Computed values

GGA-PBE predicts that a Zn atom occupying an In lattice site in rhombohedral indium lead telluride InPbTe₂ (#166) (1 in 7) (remark: doubtful) has a density of states within about 0.4 eV of the Fermi level of 0.395 states/eV per atom.
GGA-PBE gives orthorhombic CaTiO₃(001) (#62) (10.7 Å film) an ionization energy of 6.13 eV.
GGA-PBEsol predicts that L12 Zr₃Al(111) (10.1 Å film) has a density of states within about 0.2 eV of the Fermi level of 1.492 states/eV per atom.
MACE-MPA-0 (machine-learned potential) predicts that a neutral Te vacancy in rhombohedral TeSO₆ (#148) (32-atom cell, from the pure elements) has a formation energy of 8.08 eV.
When TaN (phase not stated) is measured, the work function is 4.3 eV (film, approximate, gate metal). AM05 gives the (10-10) surface of TaN (P-62m) (16.5 Å film) a work function of 3.97 eV.
GGA-PBE gives cubic lithium iodide LiI(110) (#225) (10.6 Å film) a mean distance to the nearest neighbour of 2.861 Å, a distance between the film's outermost nuclei of 8.648 Å and a shortest distance between two atoms of 2.761 Å.
LDA predicts that the (010) facet of orthorhombic TaV₂W₃ intermetallic (#65) (6.7 Å film) has a work function of 5.08 eV.
GGA-PBE gives trigonal Ti₃CN₂(10-10) (#164) (7.9 Å film) a work function of 3.89 eV.